With DFT-LDA, we obtain for MgZnCdSe3 (space group No. 4) (remark: doubtful: it includes the strain energy of another functional's geometry) an energy relative to the composition-weighted average of MgZn2Se3 and MgCd2Se3 in their Cmc21 forms of 0.459 meV/atom.